Ti(SO3)2 in P21/c by r2SCAN+U shifted to the HSE06 gap => refractive index in the long-wavelength limit 2.01, clamped-ion dielectric permittivity ε(∞) 4.05, index of refraction at 589 nm 2.11, long-wavelength birefringence 0.209, birefringence Δn at 589 nm 0.252, Abbe number (ν_d) 12